According to MS2, LiFe6SnGe3 in R3m (-1.6% biaxial strain in the (0001) plane) has a theoretical band gap of 0.0 eV.